DFT results

bare anatase TiO2(101), surface Ti atom (bonded to 5 O, and to F of the adsorbate; 0.8 Å below the adsorbate-free surface's top heavy atom) beside intact adsorbed BF3, coverage 0.86 per nm² by HSE06 ΔSCF on r2SCAN+rVV10 geometries (remark: its lab check passed, but had no case like this; its calibration, in a metal, may not carry over; less sure for a transition metal in a compound) → EB(Ti 2p3/2) (adsorbate-free surface E_vac = 0, calibrated to one experimental line) 463.97 eV
bare TiN(100), surface Ti atom (bonded to 5 N, and to N of the adsorbate; level with the adsorbate-free surface's top heavy atom; one of 4 alike) beside the adsorbed product of the step Sn(NMe2)4 → Sn(NMe2)3* + NMe2*, coverage 0.86 per nm² by RPBE ΔSCF on r2SCAN+rVV10 geometries (remark: its lab check passed, but had no case like this; its calibration, in a metal, may not carry over; the product may have lower forms) → EB(Ti 2p3/2) (EF = 0, calibrated to one experimental line) 455.02 eV